Computed values

1. Se₃S (P1): DFT-LDA (remark: doubtful: it relaxed to a cell whose proportions differ from the given one's by over 8%) theoretical band gap 0.45 eV
2. PtHf₂Se₃STe₂ (Cm): M05 theoretical band gap 1.53 eV
3. Al5P2Sb3 (R3m), on the lattice of Ga5P2Sb3: PBE0-1/3 theoretical band gap 2.23 eV
4. ZnCdMg₂S₄ (R3m): B1WC theoretical band gap 2.94 eV
5. β-Mo₂HfO₈, (001) biaxial strain, ε_∥ = +2%, ε_⊥ = 0: WC theoretical band gap 2.80 eV
6. HgMg₃Se₂Te₂ (P3m1): AM05 theoretical band gap 0.69 eV
7. KPt2Se3 (R-3m): SCAN theoretical band gap 1.17 eV
8. AlInPAs (R3m), (0001) biaxial strain, ε_∥ = +3%, ε_⊥ = 0: PBEsol+D3(BJ) theoretical band gap 0.94 eV